Simulation summary

crystal	space group	theory	result
Ni2MnTi3(PO4)6	R3	r2SCAN+U	mean Bader charge (Ni) 1.47 e; mean Bader charge (Mn) 1.63 e; mean Bader charge (Ti) 2.48 e; mean Bader charge (P) 3.90 e; mean Bader charge (O) -1.47 e
SnGa2Zn2	I4/mmm	r2SCAN	mean Bader charge (Zn) -0.11 e; mean Bader charge (Ga) -0.01 e; mean Bader charge (Sn) 0.25 e
Ca2La2MgTi3O12	P21/c	r2SCAN	mean Bader charge (Ca) 1.61 e; mean Bader charge (La) 2.13 e; mean Bader charge (Mg) 1.74 e; mean Bader charge (Ti) 2.33 e; mean Bader charge (O) -1.35 e
CePbRb2S4	P2/m	r2SCAN+rVV10	mean Bader charge (Rb) 0.80 e; mean Bader charge (Pb) 1.06 e; mean Bader charge (Ce) 1.97 e; mean Bader charge (S) -1.16 e